ordered W₀.₅Mo₀.₅S₂ (Pm) by PBE+D3(BJ) => heat of formation -0.99 eV per atom